Simulation summary

LaPPt$_5$ (space group P4/mmm); DFT-HSE06; K$_0$ 185 GPa
HfNbNiSi$_3$ (space group Amm2); MACE-MPA-0 (machine-learned potential); K$_0$ 146 GPa
Zr4NiCu (space group Cmmm); EAM (force field); K$_0$ 111 GPa
tolovkite (IrSbS) (space group P213); PET-OMAD-S (machine-learned potential); K$_0$ 149 GPa
GeHg$_3$O$_4$ (space group P1); SevenNet-l3i5+D3(BJ) (machine-learned potential); K$_0$ 38 GPa
Al$_2$As$_7$Ga$_2$In$_3$ (space group R3m); DFT-PBEsol; K$_0$ 63 GPa
Al$_4$RuTi (space group Cmmm); DFT-PBEsol; K$_0$ 109 GPa
AuCuCoSn (space group P3m1); DFT-HSE06; K$_0$ 100 GPa
BaCuZnAl (space group R3m); SevenNet-0 (machine-learned potential); K$_0$ 42 GPa
BaCaPI (space group R3m); PET-OMat-S+D3(BJ) (machine-learned potential); K$_0$ 32 GPa
B2Al4P5As (space group P3m1); DFT-PBEsol; K$_0$ 95 GPa
InNZr$_3$ (space group Pm-3m); MACE-MPA-0 (machine-learned potential); K$_0$ 138 GPa
Al$_3$Ca$_2$Rh (space group R-3m); MACE-MPA-0 (machine-learned potential); K$_0$ 73 GPa
SnVZr (space group I4/mmm); DFT-HSE06; K$_0$ 136 GPa
IrMn$_2$Rh$_3$Ta$_2$ (space group Fmmm); PET-OMat-S (machine-learned potential); K$_0$ 191 GPa
LaPd2Cd (space group R-3m); DFT-HSE06; K$_0$ 74 GPa
Ti6AuTe2 (space group P-62m); PET-OMAD-S (machine-learned potential); K$_0$ 126 GPa
Cl$_3$Mg$_3$P (space group Pm-3m); DFT-PBEsol; K$_0$ 57 GPa
Ti2TaPd (space group P4/mmm); EAM (force field); K$_0$ 147 GPa
Ta4W2Mo3 (space group P-3m1); DFT-PBEsol; K$_0$ 258 GPa
La$_2$PdRh (space group P4/mmm); PET-OMat-S (machine-learned potential); K$_0$ 74 GPa
Cd4As3P5 (space group P2); DFT-PBEsol; K$_0$ 50 GPa
Ga$_4$Pt$_2$ScSr (space group Amm2); DFT-PBEsol; K$_0$ 94 GPa
AsHgP (space group R3m); MACE-MPA-0 (machine-learned potential) (remark: doubtful: it relaxed to a cell whose proportions differ from the given one's by over 8%); K$_0$ 24 GPa
CaAu2In (space group P4/mmm); vdW-DF-cx; K$_0$ 76 GPa
Nb$_6$PdRh (space group Pm-3); DFT-r2SCAN; K$_0$ 205 GPa
HfOZr$_3$ (space group Pm-3m); DFT-r2SCAN; K$_0$ 137 GPa
TaFeCoPb (space group F-43m); PET-OMat-S (machine-learned potential); K$_0$ 174 GPa
Ir$_7$Ta (space group Fm-3m); BEEF-vdW; K$_0$ 317 GPa
InLaSnZn (space group Pmmm); PET-OMAD-S (machine-learned potential); K$_0$ 63 GPa
Cu$_2$MgPd$_3$ (space group P-3m1); DFT-PBEsol; K$_0$ 152 GPa
Au$_3$Se$_2$TaTe$_2$ (space group Cmm2); DFT-PBEsol; K$_0$ 34 GPa